Simulation summary

* rhombohedral As4 Ga5 P1 (11-20) in R3m, 8.1 Å film: DFT (PBE) IP 5.03 eV